First-principles data

Li3VOF5 [P1, no. 1], neutral Li monovacancy (v_Li) (site 2 of 3), 30-atom cell, from the pure elements; PBEsol; E_form: 3.11 eV